Calculated properties

Compound & Symmetry & Case & Functional & Remark & Result \\
\hline
4H-silicon carbide & - & Fe interstitial, spin-polarized, total moment 2 μB at charge state +2 and 3 μB at charge state +1, not the lowest-energy structure but a metastable one at charge state +2 & HSE06 hybrid DFT & a lower electronic state was found; such energies were too low in their lab check & vertical emission energy if radiative (electron capture at charge +2) 2.39 eV; vertical photoionization energy (hole release from charge +2) 0.75 eV \\
reaction RuOF4(g) + 1/2 chd(g) → Ru(s) + 1/3 C6H6(g) + CF2O(g) + 2 HF(g) & - & chd: 1,3-cyclohexadiene & CCSD(T) with measured sublimation enthalpies & - & reaction enthalpy at 298 K -4.82 eV \\
NiSi (nickel monosilicide) & Pnma & Mo diffusion by exchange with a vacancy, substitutional on the Ni site, paired with a Ni vacancy, b < a < c setting & optB86b-vdW on r2SCAN geometries & the same calculation in r2SCAN missed its lab check & activation energy of diffusion at a fixed vacancy concentration 1.82 eV \\
amorphous In-Ga-Zn-O (In:Ga:Zn = 1:3:2) & - & O atom (bonded to 1 In, 2 Ga and 1 Zn; 2.45 Å from the defect) at interstitial H (charge +1; as a hydroxyl; nearest metals Zn at 2.4 Å, Zn at 2.5 Å, In at 2.6 Å, Ga at 2.6 Å and In at 2.7 Å) & LAK on r2SCAN geometries & such values missed their lab check; a learned potential made the glass & quadrupole coupling C_Q of ¹⁷O -1.07 MHz \\